- amorphous-phase SiO2, θ(F) = 4.1 nm⁻², ligand transfer F* + Si(CH3)4 → CH3* + SiF(CH3)3, which hands CH3 to a top Si atom (originally bonded to 3 O and 1 F), 1.45 nm² cell: rev-vdW-DF2//r2SCAN+rVV10 (remark: not checked against measurements; one patch of a glass that a learned potential made) E_ads before reaction (negative = bound) -0.41 eV, net reaction energy including product desorption, relative to the separated reactants -0.25 eV, reaction energy from the separated reactants to the adsorbed products, before desorption -0.34 eV, desorption energy of the product molecule 0.08 eV
- thermal ALD of TaSi2 on Si-terminated TaSi2(10-12) from TaF5, then SiH2Cl2, doses: 10 Pa for 2 s then 100 Pa for 10 s, with 5 s purges: a mean-field microkinetic model on optB88-vdW//rev-vdW-DF2 (worse than guessing on published processes) (remark: this model missed its lab check; some by-products' volatility is assumed; saturation is unsure, as dense layers rebuild the surface; a dose's limit may be the assumed depth at some temperatures) T_min of the ALD window (scan range 50–400 °C) 150 °C, highest temperature of the ALD window, scanned from 50 to 400 °C 400 °C
- Sn_S defect in a free-standing 1T-HfS2 monolayer: dielectric-dependent range-separated hybrid r2SCAN (remark: a charge is only barely stable; such values missed their lab check) (-1/-2) thermodynamic transition level above the valence band edge 3.02 eV, (-1/-2) thermodynamic transition level below the conduction band edge 0.04 eV, absolute (-1/-2) transition level (vacuum level = 0) -4.48 eV
- clean Ru(0001) surface, tricarbonyl(trimethylenemethane)ruthenium adsorbed on a full inhibitor layer of butanethiol (bound by BuSH → C4H9S* + ½ H2; 5.7 per nm²), less one molecule per cell,, 1.57 nm² cell: optB88-vdW//r2SCAN+rVV10 (remark: not checked against measurements; the adsorbed precursor has a lower state, perhaps behind a barrier) molecular E_ads, negative for exothermic adsorption -0.69 eV
- BH2Cl* → BHCl* + H* on Mo(110): rev-vdW-DF2 (remark: this method missed its lab check) reaction barrier measured from the adsorbed reactant 0.51 eV, apparent activation energy relative to the gas-phase reactant -2.22 eV
- amorphous HfO2 with a surface OH density of 6.7 nm⁻², Cl atom (bonded to Zr, and to Hf of the surface; Cl-Zr 2.66 Å, Cl-surface Hf 2.68 Å) of intact adsorbed ZrCl4, coverage 0.84 per nm²: r2SCAN+rVV10 (remark: one small patch, and a learned potential made the glass; a bond of the surface opens) z − z(top heavy atom of the adsorbate-free surface) 0.3 Å
- Cl atom loss from gaseous AlCl(PH3) to form Al(PH3): ωB97M-V//ωB97X-D3(BJ) (remark: not checked against measurements) D_0 5.15 eV
- zinc-blende GeSi (F-43m), In on Si's site, ordered model, charge -1, no free-carrier scattering, 1e20 defects/cm³: PBEsol (partly with r2SCAN force constants) + T-matrix and Boltzmann transport (remark: the same calculation in r2SCAN missed its lab check on dopants that give free carriers; the real, disordered material conducts heat much less well) mean phonon-defect scattering rate τ⁻¹ at 0.5 THz from the force-constant perturbation V_K alone 0.0070 ns⁻¹, mean phonon-defect scattering rate τ⁻¹ at 1 THz from the force-constant perturbation V_K alone 0.12 ns⁻¹, mean phonon-defect scattering rate τ⁻¹ at 1.5 THz from the force-constant perturbation V_K alone 0.87 ns⁻¹, mean phonon-defect scattering rate τ⁻¹ at 2 THz from the force-constant perturbation V_K alone 16 ns⁻¹, mean phonon-defect scattering rate τ⁻¹ at 3 THz from the force-constant perturbation V_K alone 57 ns⁻¹, mean phonon-defect scattering rate τ⁻¹ at 4 THz from the force-constant perturbation V_K alone 39 ns⁻¹
- C6H5NH2 adsorbed on bare Ti(0001), coverage 0.84 per nm², intact: r2SCAN+rVV10 (remark: this method missed its lab check; the slab's magnetism is unchecked; the slab's magnetism is probably much exaggerated) adsorption energy (negative if bound) -4.08 eV
- bare TiN(100) slab, reaction Mo(NtBu)2(NMe2)2 → Mo(NtBu)2(NMe2)* + NMe2* (Mo(NtBu)2(NMe2)2 = bis(tert-butylimido)bis(dimethylamido)molybdenum) at a full inhibitor layer of acetylacetone (enol) (bound by Hacac → C5H7O2* + ½ H2; 3.4 per nm²), 1.78 nm² cell, gas at 10 Pa: transition-state theory on optB88-vdW//r2SCAN+rVV10 (remark: not checked against measurements; from a constrained structure, not a true saddle; its electronic state is in doubt; with estimated vibrations) Arrhenius activation energy of the reaction from the adsorbed state at 250 °C 4.22 eV, log k (base 10, k in s⁻¹) for the surface reaction from the adsorbed state at 250 °C -32.1
- gaseous ClO, name: chlorine monoxide: binary-encounter-Bethe (BEB) theory on Hartree-Fock orbitals with an ωB97M-V threshold (remark: not checked against measurements) total electron-impact ionization cross section Q_ion(12 eV) 0.0436 Å², total electron-impact ionization cross section Q_ion(15 eV) 0.348 Å², total electron-impact ionization cross section Q_ion(20 eV) 1.11 Å², total electron-impact ionization cross section Q_ion(30 eV) 2.46 Å², total electron-impact ionization cross section Q_ion(50 eV) 3.75 Å², total electron-impact ionization cross section Q_ion(70 eV) 4.14 Å²
- a free-standing (010) film of 6 cation layers cut from monoclinic (P21/c) Hf0.5Zr0.5O2, Hf and Zr in alternate planes, with 1 H2O taken up on each face per 27 Å² cell: one-shot HSE06 on r2SCAN+rVV10 orbitals and geometries (remark: the same calculation in r2SCAN+rVV10 missed its lab check) surface energy σ (mean of both faces, relative to the crystal and free H2O at 0 K) 0.6 J/m2, mean H2O uptake energy per molecule, relative to the adsorbate-free film (negative if downhill) -1.183 eV
- amorphous form of InGaZnO4, O atom (neighbours Ga at 1.95 Å (which has 5 O), Zn at 2.06 Å (4 O), In at 2.12 Å (5 O), In at 2.29 Å (5 O); 1.58 Å from the defect) at an O vacancy (charge +2; the missing O was bonded to 1 In, 1 Ga and 2 Zn; nearest metals Ga at 2.0 Å, Zn at 2.1 Å, Zn at 2.2 Å, In at 2.4 Å and Ga at 3.5 Å): LAK ΔSCF on r2SCAN geometries (remark: not checked against measurements; a learned potential made the glass; without the cell's charged background, about 0.2 eV higher per unit of positive charge) O 1s core-level binding energy shift relative to the O average in the defect-free film 0.57 eV
- 4H-SiC, Fe-for-Si substitution, 4H polytype, hexagonal (h) Si site, neutral, 1e20 defects/cm³, averaged over directions: r2SCAN + T-matrix and Boltzmann transport (remark: this method missed its lab check) relative decrease in lattice thermal conductivity κ_L at room temperature 42 %, Δ(1/κ) at room temperature 1.7 m K/kW
- amorphous oxide with a metal composition of In:Ga:Zn = 1:3:6, Ga atom (bonded to 4 O; 2.83 Å from the defect) at an O vacancy holding one H (charge +1; as H on metal; the missing O was bonded to 1 Ga and 3 Zn; nearest metals Zn at 1.8 Å, Zn at 1.9 Å, Zn at 2.3 Å, Ga at 2.8 Å and Zn at 3.3 Å): DFT-r2SCAN (remark: not checked against measurements; a learned potential made the glass; without the cell's charged background, about 0.2 eV higher per unit of positive charge; with the core hole its sign may differ) initial-state Ga 1s core-level binding energy shift relative to the Ga average in the defect-free film 0.45 eV, initial-state Ga 1s core-level shift (CLS) from the same atom's binding energy in the pristine structure 0.56 eV
- clean Cu(111) surface, inhibitor layer of trimethylamine (bound by NMe3 → C3H8N* + ½ H2), 1.48 nm² cell, 0.7 molecules per nm²: r2SCAN+rVV10 (remark: this layer may not form) van der Waals surface coverage 0.19, widest opening diameter 8.6 Å, mean vertical distance from the surface to the molecules' topmost atoms 3.9 Å